BaMgAg2Al2 (No. 164) | PET-MAD-S 1.6 (machine-learned potential) | elastic constant C44: 17.12 GPa | Poisson's ratio (Hill average): 0.281 | longitudinal speed of sound in a polycrystal: 4.111 km/s | transverse speed of sound in a polycrystal: 2.270 km/s | elastic Debye temperature: 261.3 K
In2Al5As5P2 (R3m) | PET-MAD-S 1.6 (machine-learned potential) | elastic constant C44: 32.18 GPa | Poisson's ratio (Hill average): 0.272 | Vickers hardness (empirical estimate): 5.455 GPa | longitudinal speed of sound in a polycrystal: 5.360 km/s | transverse speed of sound in a polycrystal: 3.001 km/s | elastic Debye temperature: 346.3 K
CdZn3Se3Te (No. 160) | Stillinger-Weber (force field) | elastic constant C44: 28.53 GPa | Poisson's ratio (Hill average): 0.297 | longitudinal speed of sound in a polycrystal: 4.393 km/s | transverse speed of sound in a polycrystal: 2.361 km/s | elastic Debye temperature: 267.0 K
SrPdTe (No. 109) | GGA-PBEsol | elastic constant C44: 18.33 GPa | Poisson's ratio (Hill average): 0.338 | longitudinal speed of sound in a polycrystal: 3.735 km/s | transverse speed of sound in a polycrystal: 1.849 km/s | elastic Debye temperature: 207.6 K
Ca3Mg2Cu2P4 (No. 164) | MACE-MPA-0 (machine-learned potential) | elastic constant C44: 45.22 GPa | Poisson's ratio (Hill average): 0.229 | longitudinal speed of sound in a polycrystal: 6.320 km/s | transverse speed of sound in a polycrystal: 3.748 km/s | elastic Debye temperature: 457.1 K
IrPdSi (No. 216) | LDA | elastic constant C44: 62.87 GPa | Poisson's ratio (Hill average): 0.340 | longitudinal speed of sound in a polycrystal: 5.386 km/s | transverse speed of sound in a polycrystal: 2.652 km/s | elastic Debye temperature: 363.4 K
CdZnAlIn3O8 (No. 160) | Hartree-Fock (remark: doubtful: the cell is unstable against strain in DFT) | elastic constant C44: 27.46 GPa | Poisson's ratio (Hill average): 0.409 | longitudinal speed of sound in a polycrystal: 5.782 km/s | transverse speed of sound in a polycrystal: 2.269 km/s | elastic Debye temperature: 330.2 K
Ba2ZrSnN4 (No. 82) | PET-OMAD-S (machine-learned potential) | elastic constant C44: 31.63 GPa | Poisson's ratio (Hill average): 0.369 | longitudinal speed of sound in a polycrystal: 4.187 km/s | transverse speed of sound in a polycrystal: 1.908 km/s | elastic Debye temperature: 240.8 K
Y4Ge2N (No. 139) | PET-OMAD-S (machine-learned potential) | elastic constant C44: 36.60 GPa | Poisson's ratio (Hill average): 0.252 | longitudinal speed of sound in a polycrystal: 5.241 km/s | transverse speed of sound in a polycrystal: 3.019 km/s | elastic Debye temperature: 355.4 K
LiIBr2 (R-3m) | GGA-PBEsol | elastic constant C44: -2.47 GPa
LaY3 (P-6m2) | SevenNet-l3i5 (machine-learned potential) | elastic constant C44: 11.36 GPa | Poisson's ratio (Hill average): 0.352 | longitudinal speed of sound in a polycrystal: 3.239 km/s | transverse speed of sound in a polycrystal: 1.549 km/s | elastic Debye temperature: 160.4 K
SrZn3Ag2 (No. 191) | SevenNet-0 (machine-learned potential) | elastic constant C44: 13.72 GPa | Poisson's ratio (Hill average): 0.373 | longitudinal speed of sound in a polycrystal: 3.325 km/s | transverse speed of sound in a polycrystal: 1.498 km/s | elastic Debye temperature: 183.7 K
B2NP (No. 160) | SevenNet-l3i5 (machine-learned potential) | elastic constant C44: 149.2 GPa | Poisson's ratio (Hill average): 0.241 | Vickers hardness (empirical estimate): 17.49 GPa | longitudinal speed of sound in a polycrystal: 10.10 km/s | transverse speed of sound in a polycrystal: 5.899 km/s | elastic Debye temperature: 961.7 K
Al8P4As3Sb (No. 156) | PET-MAD-S 1.6+D3(BJ) (machine-learned potential) | elastic constant C44: 33.73 GPa | Poisson's ratio (Hill average): 0.268 | Vickers hardness (empirical estimate): 6.098 GPa | longitudinal speed of sound in a polycrystal: 6.293 km/s | transverse speed of sound in a polycrystal: 3.542 km/s | elastic Debye temperature: 417.9 K
Sn4Ge7Pb (No. 156) | GFN1-xTB (tight binding) | elastic constant C44: 17.78 GPa | Poisson's ratio (Hill average): 0.363 | longitudinal speed of sound in a polycrystal: 3.735 km/s | transverse speed of sound in a polycrystal: 1.730 km/s | elastic Debye temperature: 190.3 K
Rb2SeI4 (No. 139) | SevenNet-0 (machine-learned potential) | elastic constant C44: 3.67 GPa | Poisson's ratio (Hill average): 0.310 | longitudinal speed of sound in a polycrystal: 1.757 km/s | transverse speed of sound in a polycrystal: 0.921 km/s | elastic Debye temperature: 83.69 K
CsAsS2 (No. 166) | MACE-MPA-0 (machine-learned potential) | elastic constant C44: 20.91 GPa | Poisson's ratio (Hill average): 0.275 | longitudinal speed of sound in a polycrystal: 4.115 km/s | transverse speed of sound in a polycrystal: 2.294 km/s | elastic Debye temperature: 253.7 K
KBa2InBr6 (No. 146) | MACE-MPA-0 (machine-learned potential) | elastic constant C44: 5.76 GPa | Poisson's ratio (Hill average): 0.381 | longitudinal speed of sound in a polycrystal: 2.532 km/s | transverse speed of sound in a polycrystal: 1.109 km/s | elastic Debye temperature: 105.2 K
Rh2CoAl3 (No. 123) | PET-OMat-S (machine-learned potential) | elastic constant C44: 113.9 GPa | Poisson's ratio (Hill average): 0.271 | longitudinal speed of sound in a polycrystal: 6.516 km/s | transverse speed of sound in a polycrystal: 3.651 km/s | elastic Debye temperature: 515.8 K
NbZrCGe (No. 187) | MACE-MPA-0 (machine-learned potential) | elastic constant C44: 103.1 GPa | Poisson's ratio (Hill average): 0.295 | longitudinal speed of sound in a polycrystal: 6.332 km/s | transverse speed of sound in a polycrystal: 3.413 km/s | elastic Debye temperature: 455.8 K
Ta4WMo (No. 123) | PET-MAD-S 1.6 (machine-learned potential) | elastic constant C44: 72.81 GPa | Poisson's ratio (Hill average): 0.320 | longitudinal speed of sound in a polycrystal: 3.979 km/s | transverse speed of sound in a polycrystal: 2.047 km/s | elastic Debye temperature: 264.0 K
AgHg2InS4 (I-42m) | GGA-PBEsol | elastic constant C44: 23.46 GPa | Poisson's ratio (Hill average): 0.381 | longitudinal speed of sound in a polycrystal: 3.615 km/s | transverse speed of sound in a polycrystal: 1.583 km/s | elastic Debye temperature: 183.0 K
Ti4AgZn (No. 123) | MACE-MPA-0 (machine-learned potential) (remark: doubtful: it relaxed to a cell whose proportions differ from the given one's by over 8%) | elastic constant C44: 70.45 GPa | Poisson's ratio (Hill average): 0.335 | longitudinal speed of sound in a polycrystal: 5.317 km/s | transverse speed of sound in a polycrystal: 2.652 km/s | elastic Debye temperature: 346.7 K
MgPt2Al (No. 123) | MACE-MPA-0 (machine-learned potential) | elastic constant C44: 75.58 GPa | Poisson's ratio (Hill average): 0.302 | longitudinal speed of sound in a polycrystal: 4.302 km/s | transverse speed of sound in a polycrystal: 2.290 km/s | elastic Debye temperature: 307.5 K
Cu4SnAs10 (No. 160) | GGA-PBEsol | elastic constant C44: 27.28 GPa | Poisson's ratio (Hill average): 0.141 | longitudinal speed of sound in a polycrystal: 3.475 km/s | transverse speed of sound in a polycrystal: 2.246 km/s | elastic Debye temperature: 265.3 K
K2NaOI (No. 123) | SevenNet-l3i5 (machine-learned potential) | elastic constant C44: 15.87 GPa | Poisson's ratio (Hill average): 0.186 | longitudinal speed of sound in a polycrystal: 3.409 km/s | transverse speed of sound in a polycrystal: 2.117 km/s | elastic Debye temperature: 228.3 K
Fe2Mn2Al (No. 166) | PET-OMat-S (machine-learned potential) | elastic constant C44: 68.27 GPa | Poisson's ratio (Hill average): 0.281 | longitudinal speed of sound in a polycrystal: 5.996 km/s | transverse speed of sound in a polycrystal: 3.307 km/s | elastic Debye temperature: 483.2 K
Cd2Zn2STe3 (No. 156) | PET-OMAD-S (machine-learned potential) | elastic constant C44: 15.94 GPa | Poisson's ratio (Hill average): 0.341 | longitudinal speed of sound in a polycrystal: 3.493 km/s | transverse speed of sound in a polycrystal: 1.715 km/s | elastic Debye temperature: 187.2 K
CaIrMnSi2 (No. 119) | PET-OMat-S (machine-learned potential) | elastic constant C44: 74.94 GPa | Poisson's ratio (Hill average): 0.252 | longitudinal speed of sound in a polycrystal: 5.453 km/s | transverse speed of sound in a polycrystal: 3.139 km/s | elastic Debye temperature: 406.7 K
W2MoNi (No. 123) | PET-OMat-S (machine-learned potential) | elastic constant C44: 144.3 GPa | Poisson's ratio (Hill average): 0.382 | longitudinal speed of sound in a polycrystal: 4.872 km/s | transverse speed of sound in a polycrystal: 2.126 km/s | elastic Debye temperature: 291.6 K
Ag2Ga3Al3 (R32) | PET-OMAD-S (machine-learned potential) | elastic constant C44: 16.16 GPa | Poisson's ratio (Hill average): 0.411 | longitudinal speed of sound in a polycrystal: 3.812 km/s | transverse speed of sound in a polycrystal: 1.484 km/s | elastic Debye temperature: 195.2 K
Mg2PbSiP4 (No. 82) | PET-OMat-S (machine-learned potential) | elastic constant C44: 40.95 GPa | Poisson's ratio (Hill average): 0.289 | longitudinal speed of sound in a polycrystal: 5.235 km/s | transverse speed of sound in a polycrystal: 2.850 km/s | elastic Debye temperature: 328.0 K